Computed values

r2SCAN+rVV10 gives a slab model of the antipolar orthorhombic Pbca ZrO$_2$ (010) surface (free-standing, 4 cation layers) (hkl relative to a 10.1 Å × 5.3 Å × 5.1 Å cell, unpassivated) (remark: not checked against measurements) a mean bond length of O bound to 2 cations (at the surface) of 1.96 Å, a mean Bader charge of O bound to 2 cations (at the surface) of -1.22 e, a mean bond length of O bound to 3 cations (at the surface) of 2.10 Å, a mean Bader charge of O bound to 3 cations (at the surface) of -1.34 e, a mean bond length of O bound to 4 cations (at the surface) of 2.26 Å and a mean Bader charge of O bound to 4 cations (at the surface) of -1.38 e.
r2SCAN+rVV10 gives a free-standing Hf$_{0.5}$Zr$_{0.5}$O$_2$ slab (parent phase: polar orthorhombic Pca21, orientation: (100), cation layers: 4) (clean slab, polar axis along c, alternating Hf/Zr layers, in-plane lattice constants optimized, areas and face polarity labels taken from the as-cut slab) (remark: not checked against measurements; the film left that phase as it relaxed, and what it became depends on the search) a mean bond length of O bound to 2 cations (at the polarization's negative face) of 1.97 Å, a mean Bader charge of O bound to 2 cations (at the polarization's negative face) of -1.24 e, a mean bond length of O bound to 4 cations (at the polarization's negative face) of 2.21 Å and a mean Bader charge of O bound to 4 cations (at the polarization's negative face) of -1.37 e.
r2SCAN+rVV10 predicts that a free-standing (101) film of 10 cation layers cut from polar orthorhombic (Pca21) HfO2 (polar axis c, bare) (remark: not checked against measurements; it may have no barrier to the lower form; only metastable) has a mean bond length of O bound to 2 cations (at the polarization's negative face) of 1.98 Å, a mean Bader charge of O bound to 2 cations (at the polarization's negative face) of -1.24 e, a mean bond length of O bound to 3 cations (at the polarization's negative face) of 2.12 Å and a mean Bader charge of O bound to 3 cations (at the polarization's negative face) of -1.30 e.